{"formula": "the gas-phase silylation YCl3 + SiH2Cl2 → Y(SiHCl2)Cl2 + HCl", "xc": "r2SCAN-D4//ωB97X-D3(BJ)", "remark": "not checked against measurements; a species has a lower isomer; an atom bridges the metal and another atom in the product", "ΔH_rxn at 298 K [kJ mol⁻¹]": 158.6}